{"formula": "TiNb2Ge", "sg": "Cmcm", "xc": "LDA", "remark": "doubtful: it includes the strain energy of another functional's geometry", "ΔE_mix vs. Cmcm Ti₃Ge and Cmcm Nb₃Ge [meV/atom]": 46.56}